| Formula | Space group | Theory | Remark | Energy of mixing from V2O5 and Nb2O5 in the P21/m structure [meV/atom] |
|---|---|---|---|---|
| NbV3O10 | #6 | r²SCAN+D3(BJ) | doubtful: the cell and its end members may not have kept one structure | 14.42 |